Formula, Symmetry, System, Theory, Remark, Result
C2Na2Pd, P-3m1, "B substituting for C, at a (0001) biaxial strain of -2% (ordered structure's axes), site fraction 1/12", DFT (PBE), -, M_tot per cell 1 Bohr magnetons; largest atomic spin magnetic moment 0.298 Bohr magnetons
Hg6SSe2Te3, P3m1, "neutral Se monovacancy (site 2 of 2), supercell size: 36 atoms", PBEsol+D3(BJ), doubtful, M_tot per cell 0.000 Bohr magnetons
GaS, -, "As substituting for S in a sheet, in-plane strain εxx = εyy = +1.2%, 25% As", AM05, "doubtful: the moment doesn't fit the electron count, so bands are partly filled on this k-mesh", M_tot per cell 0.603 Bohr magnetons; largest atomic spin magnetic moment 0.214 Bohr magnetons
GeHfO4, Cmmm, "N substituting for O (next to 1 Ge and 2 Hf), N doping level: 12.5%", DFT (PBEsol), -, M_tot per cell 1 Bohr magnetons; largest atomic spin magnetic moment 0.736 Bohr magnetons
Mo3S3Se7W2, Cm, "Cl substituting for S (site 3 of 3), 1 of 6 replaced", rVV10, doubtful: it relaxed to a cell whose proportions differ from the given one's by over 8%, M_tot per cell 0.549 Bohr magnetons; largest atomic spin magnetic moment 0.248 Bohr magnetons
MoS2Se2W, P3m1, "Fe substituting for Mo, 1 of 4 replaced", PBE+D3(BJ), -, M_tot per cell 2 Bohr magnetons; largest atomic spin magnetic moment 1.780 Bohr magnetons
FePS3, C2/m, "Cl substituting for S (site 1 of 2), Cl doping level: 5.56%", DFT-LDA, "doubtful: the moment doesn't fit the electron count, so bands are partly filled on this k-mesh", M_tot per cell 22.7 Bohr magnetons; largest atomic spin magnetic moment 3.148 Bohr magnetons
Mg2Zn3O5, Imm2, "Cu substituting for Mg, 1 in 6", r2SCAN meta-GGA, -, M_tot per cell 1 Bohr magnetons; largest atomic spin magnetic moment 0.653 Bohr magnetons
O2Ti, Cmmm, "Bi substituting for Ti (site 2 of 2), (110)-oriented, in-plane biaxial strain of +3%, 1 of 8 sites doped", DFT (PBE), doubtful, M_tot per cell 0.498 Bohr magnetons; largest atomic spin magnetic moment 0.162 Bohr magnetons
CdO2Zn, R3m, "P substituting for O (next to 1 Cd and 3 Zn), P doping level: 7.14%", PBE+D3(BJ), doubtful, M_tot per cell 1.063 Bohr magnetons
NiO6Ti3, R3, "N substituting for O (site 1 of 2), N doping level: 8.33%", optB88-vdW, -, M_tot per cell 1 Bohr magnetons; largest atomic spin magnetic moment 1.081 Bohr magnetons
Ga2AlAs3, P3m1, "neutral As vacancy (next to 4 Ga), 24-atom cell", DFT (PBE), "doubtful: the moment doesn't fit the electron count, so bands are partly filled on this k-mesh", M_tot per cell 0.772 Bohr magnetons; largest atomic spin magnetic moment 0.066 Bohr magnetons
AlBN2, P3m1, "neutral N monovacancy (next to 1 Al and 3 B), supercell size: 36 atoms", DFT (PBE), -, M_tot per cell 0.921 Bohr magnetons; largest atomic spin magnetic moment 0.259 Bohr magnetons
GeMnO3 ilmenite, -, "Bi substituting for Ge, 1 of 8 replaced", DFT-LDA, -, M_tot per cell 0.904 Bohr magnetons; largest atomic spin magnetic moment 4.681 Bohr magnetons
ClI2K3, C2/m, "neutral I monovacancy, +2.4% biaxial epitaxial strain on (11-20) (ordered-phase indexing), 24-atom simulation cell", DFT (PBEsol), -, M_tot per cell 0.926 Bohr magnetons; largest atomic spin magnetic moment 0.017 Bohr magnetons
C, -, "N substituting for C in a sheet, under +1.5% of biaxial strain in its plane, 5.56% N", DFT (PBE), "doubtful: the moment doesn't fit the electron count, so bands are partly filled on this k-mesh", M_tot per cell 0.556 Bohr magnetons; largest atomic spin magnetic moment 0.063 Bohr magnetons
Al2AsIn3P4, Cm, "Pb substituting for In (site 2 of 3), 1 of 9 replaced", DFT (PBE), doubtful, M_tot per cell 0.290 Bohr magnetons; largest atomic spin magnetic moment 0.032 Bohr magnetons
Al2GaInN4, Pm, "neutral Al monovacancy (site 2 of 2), supercell size: 32 atoms", DFT-LDA, -, M_tot per cell 3 Bohr magnetons; largest atomic spin magnetic moment 0.670 Bohr magnetons
AuCoHf2Sn2, R3m, "neutral Hf monovacancy (4-fold site), supercell size: 24 atoms", DFT (PBE), "doubtful: the moment doesn't fit the electron count, so bands are partly filled on this k-mesh", M_tot per cell 0.673 Bohr magnetons; largest atomic spin magnetic moment 0.610 Bohr magnetons
inverse spinel Mg2O4Ti, Imma, "neutral O monovacancy (next to 3 Mg and 1 Ti), supercell size: 28 atoms", DFT (PBE), "doubtful: the moment doesn't fit the electron count, so bands are partly filled on this k-mesh", M_tot per cell 1.481 Bohr magnetons; largest atomic spin magnetic moment 0.201 Bohr magnetons
Mg4O8SiSn, F-43m, "P substituting for O (next to 1 Si), P doping level: 12.5%", mBJ, -, M_tot per cell 1 Bohr magnetons; largest atomic spin magnetic moment 0.477 Bohr magnetons
F6K2Ti, P-3m1, "neutral F monovacancy, supercell size: 27 atoms", DFT (PBEsol), -, M_tot per cell 1 Bohr magnetons; largest atomic spin magnetic moment 0.341 Bohr magnetons
Al4AsP3, I-42m, "Sn substituting for As, (001)-oriented, in-plane biaxial strain of -0.5%, 1 of 4 sites doped", DFT (PBEsol), doubtful, M_tot per cell 0.331 Bohr magnetons; largest atomic spin magnetic moment 0.089 Bohr magnetons
GaBP2, R3m, "neutral Cu interstitial, under +1.6% of biaxial strain in the (0001) plane ({111} on the underlying cubic axes), 28-atom cell", DFT-LDA, doubtful, M_tot per cell 0.000 Bohr magnetons; largest atomic spin magnetic moment 0.000 Bohr magnetons